Simulation summary

GGA-PBE gives HfTaC2 (R-3m) a mass per unit volume of 13.48 g/cm³, an average nearest-neighbor distance of 2.264 Å, an a-axis length of 3.217 Å, a c-axis lattice parameter of 15.82 Å and an average Ta-site bond length (6 nearest neighbors) of 2.250 Å. Experiment gives Ta0.5Hf0.5C (alloy, rock salt, Fm-3m) a density of 13.6 g/cm³ (X-ray diffraction).